DFT results

When the (10-1) surface of BaS2 in C2/c is calculated with r2SCAN+rVV10, the ionization energy is 5.00 eV.
When Cu/Ru(0001) at −1% strain, 145 °C, 10 Pa is calculated with RPBE, the lowest exchange energy with the second layer is 1.44 eV and the barrier of O + H is 1.19 eV.
We ran PBEsol on SiC: 4H-SiC with 3 C added, in charge state +1, structure 4235ee and found that its energy from the start is -1.16 eV.
We ran r²SCAN on HgS4SnSr in I-4, no. 82 and found that its net magnetic moment is 0.00 μB/atom.
We ran r²SCAN on the (01-11) surface of Cu2Al3 in P-3m1 and found that its surface energy is 1.17 J/m2.
When AlCuS2 in R3m, no. 160 is calculated with HSE06+D3, the calculated band gap is 0.97 eV. In experiments on AlCuS2 (I-42d), the band gap is 3.58 eV (single crystal, A exciton series limit, low temperature, exciton reflectivity).
We ran r²SCAN on KLuO2 in R-3m, no. 166 and found that its formation energy is -3.01 eV/atom.
When AsDyS2Th in Pnma, no. 62 (non-spin-polarized) is calculated with r²SCAN, the density is 7.52 g/cm³.